r2SCAN+rVV10 predicts that ordered RbI0.25Br0.75 [Cmmm] has a convex hull distance ΔE_hull of 10 meV per atom, an atomisation energy per atom of 3.06 eV atom⁻¹, a D_calc of 3.48 g cm⁻³ and a DFT+SOC formation energy of -1.901 eV atom⁻¹.

DFT (r2SCAN) predicts that La2CdO2Se2 [P4_2/nmc] has an EFG tensor eigenvalue Vzz for La of 9.70 ×10²¹ V/m², a lanthanum electric field gradient (EFG) asymmetry parameter of 0.03, a magnitude of the La quadrupole coupling constant of 48.3 MHz, a position of the highest-frequency peak in the lanthanum NQR spectrum of 10.4 MHz, an EFG tensor eigenvalue Vzz for Cd of -3.39 ×10²¹ V/m² and a cadmium electric field gradient (EFG) asymmetry parameter of 0.00.